First-principles data

At the r²SCAN level, CaLaNi2Al4 [Amm2, No. 38] shows a volume per atom of 19.3 A^3/atom.

According to r²SCAN, Hf3Ni3PdAs4 [Pm, No. 6] has an average Bader volume per Hf atom of 13.5 Å3, an average Bader volume per Ni atom of 13.2 Å3, an average Bader volume per Pd atom of 17.8 Å3 and an average Bader volume per As atom of 20.6 Å3.

According to r2SCAN shifted to the HSE06 gap, LiAgIrF6 [C2/c, No. 15] has a computed absorption onset relative to the band gap of 0.09 eV, an optical absorption edge at 10 μm⁻¹ (direct transitions only) of 1.78 eV, an absorption coefficient at 589 nm from direct transitions of 24 per μm and a photovoltaic efficiency limit of a 0.5 μm film from direct optical transitions of 26.4 %.

According to r²SCAN, KV2O4(IO3)3 [Ima2, No. 46] has a number of electrons in occupied 3p states per K atom of 6.0, a K 3p-band center vs. VBM (occupied states) of -11.27 eV, a number of electrons in occupied 3d states per V atom of 2.9, a V 3d-band center vs. VBM (occupied states) of -3.50 eV, a number of electrons in occupied 5p states per I atom of 2.2 and an I 5p-band center vs. VBM (occupied states) of -5.09 eV.

At the r²SCAN level, Ca3Al2O6 [I4/mmm] shows an elastic modulus c11 of 230 GPa, an elastic modulus c12 of 175 GPa, an elastic modulus c13 of 66.1 GPa, an elastic modulus c33 of 279 GPa, an elastic modulus c44 of 80.2 GPa and an elastic modulus c66 of 160 GPa.

According to r²SCAN, La2Rh3Ga [R-3m, No. 166] has a λ at the reflectance dip of 490 nm and a reflectivity at the dip of 50 %.

At the r²SCAN level, Zr5In3 [Cmmm, No. 65] shows an unscreened Drude plasma energy of 2.82 eV, a first (lowest) plasmon energy of 14.55 eV, an α_s (opaque sample) of 41 %, a visible light transmittance of a 10 nm film of 23 %, an energy width ΔE of the hyperbolic window of 0.00 eV and an average interband contribution to Im(ε) in the 800–2500 nm range of 45.

At the r²SCAN level, CaCrAl11 [C2/m, No. 12] shows a net spin moment of 0.00 μ_B/atom.

According to r2SCAN+rVV10, La3GaSb [P2_1/m, No. 11] has a number of electrons in occupied 4p states per Ga atom of 2.2, a mean energy of the filled gallium 4p states measured from the Fermi level of -1.43 eV, a number of electrons in occupied 5s states per Sb atom of 1.5, a mean energy of the filled antimony 5s states measured from the Fermi level of -9.17 eV, a number of electrons in occupied 5p states per Sb atom of 3.6 and a mean energy of the filled antimony 5p states measured from the Fermi level of -2.49 eV.

According to r²SCAN, CsAsP2O8 [R-3, No. 148] has a computed E_g of 4.24 eV.

According to r²SCAN, NaSrHfSbO6 [F-43m, No. 216] has an electron effective mass for density of states calculations of 0.39 m_e, a conduction band effective density of states N_c at 300 K of 6.1e+18 cm^-3, a spacing of the two lowest CBs of 1.19 eV, a hole eff. mass of 2.0 m_e, a DOS effective mass m*_DOS (holes) of 7.6 m_e and an effective density of states in the valence band at 300 K of 5.3e+20 cm^-3.

According to r²SCAN, Ta3GeC [Cmcm, No. 63] has a number of electrons in occupied 5d states per Ta atom of 4.0, a mean energy of the filled tantalum 5d states measured from the Fermi level of -3.34 eV, a number of electrons in occupied 4s states per Ge atom of 1.3, a mean energy of the filled germanium 4s states measured from the Fermi level of -10.30 eV, a number of electrons in occupied 4p states per Ge atom of 3.0 and a mean energy of the filled germanium 4p states measured from the Fermi level of -4.32 eV.

According to r²SCAN, cubic KY3F10 has a bulk modulus (K) of 94.2 GPa.

According to r²SCAN, Ti5Pd4P4 [I4/m] has a volume-normalised absorption cross-section of a small spherical particle in water over 400–700 nm of 15 μm²/μm³ and a volume-normalised absorption cross-section of a small spherical particle in water over 700–1350 nm of 5.0 μm²/μm³.

At the r²SCAN level, SrPtCuAl5 [Imm2, No. 44] shows an average Bader charge of Sr of 1.36 e, an average Bader charge of Pt of -4.25 e, an average Bader charge of Cu of -2.78 e and an average Bader charge of Al of 1.14 e.

According to r²SCAN, La2MgRh4Ga3 [P-4m2, No. 115] has an average Bader volume per La atom of 21.6 Å3, an average Bader volume per Mg atom of 6.3 Å3, an average Bader volume per Rh atom of 23.6 Å3 and an average Bader volume per Ga atom of 15.8 Å3.